crystal & symmetry & system & method & remark & substitution energy [eV] \\
\hline
SnMoSe4 & P-6m2 & As substituting for Se (next to 3 Mo), 1 in 16 & r2SCAN+rVV10 & doubtful: it includes the strain energy of another functional's geometry & 1.13 \\
β-yttrium disilicate & - & indium atom occupying an yttrium lattice site (In_Y), site fraction 1/8 & MACE-MPA-0 (machine-learned potential) & - & 5.50 \\